Crystal; System; Theory; Remark; Result
adsorbate-free Ir(111) surface; ordered monolayer of the thiol C11H25NS (R-SH → RS* + ½ H2, R = 11-aminoundecyl), 3.93 molecules per nm², 1 per cell; BEEF-vdW on rev-vdW-DF2 geometries; "this kind of calculation missed its lab check; such changes were mostly too negative"; work function difference (coated minus uncoated) -2.75 eV
reaction Ni(iPr-amd)2* → Ni(iPr-amd)* + iPr-amd* on Al/Ni-terminated NiAl(110) precovered with 4.9 C2H5 per nm²; 1.64 nm² cell, iPr-amd: N,N'-diisopropylacetamidinate; optB88-vdW//rev-vdW-DF2; "the same calculation in rev-vdW-DF2 missed its lab check on clean surfaces' barriers; the barrier may be too high, as the path starts above the reactants' lowest state; the clean surface was searched harder than the layer; it binds differently on the clean surface"; transition-state energy relative to that on the clean surface, both referenced to the gas phase 3.93 eV